First-principles data

- ScVO3 in Pnma: r2SCAN+U and HSE06 clamped-ion dielectric permittivity ε(∞) 5.00, phonon contribution to the static permittivity 15.9, index of refraction (n) 2.24, birefringence magnitude 0.207, normal-incidence reflectance below the band gap 0.146, electronic polarizability volume 7.05 Å³ per formula unit
- CoCaSrF$_{6}$ in P-31c: r2SCAN+U and HSE06 clamped-ion dielectric permittivity ε(∞) 2.05, phonon contribution to the static permittivity 6.00, index of refraction (n) 1.43, birefringence magnitude 0.029, normal-incidence reflectance below the band gap 0.031, electronic polarizability volume 8.65 Å³ per formula unit